At the HSE06 (relaxed in HSE06) + transition-state theory with r²SCAN prefactors level, an O vacancy in amorphous InGaZnO4 (cooled at 270 K/ps) (mean over sites) (remark: a learned potential made the glass; not checked against measurements) shows a log10 k_hop(100 °C) in s⁻¹, minimum-E_m vacancy jump, vacancy charge +2 of 3.3, a log10 k_hop(250 °C) in s⁻¹, minimum-E_m vacancy jump, vacancy charge +2 of 6.0 and a log10 k_hop(400 °C) in s⁻¹, minimum-E_m vacancy jump, vacancy charge +2 of 7.5.